harmonic transition-state theory on rev-vdW-DF2 gives the reaction Ru(C6H6)(chd)* → Ru(cyclo[CH2CHCHCHCHCH])(C6H6)* + H* on Ru(10-15) (chd: 1,3-cyclohexadiene) (remark: this method missed its lab check on barriers; an adsorbate's ring lies on the surface, and has nearly left its metal; DFT didn't follow the whole path) a log10 of the forward rate constant in s⁻¹ (200 °C) of 8.7, a log10 of the forward rate constant in s⁻¹ (300 °C) of 9.4, a log10 of the forward rate constant in s⁻¹ (400 °C) of 9.9 and a log10 of the backward rate constant in s⁻¹ (300 °C, per site at unit coverages) of -9.1.

harmonic transition-state theory on rev-vdW-DF2 predicts that the carbon-depositing step CHCHC* → C2H2* + C* on the (100) face of rhodium (remark: this method missed its lab check on barriers) has a log10 of the forward rate constant in s⁻¹ (200 °C) of 10.6, a log10 of the forward rate constant in s⁻¹ (300 °C) of 11.0, a log10 of the forward rate constant in s⁻¹ (400 °C) of 11.3 and a log10 of the backward rate constant in s⁻¹ (300 °C, per site at unit coverages) of 0.2.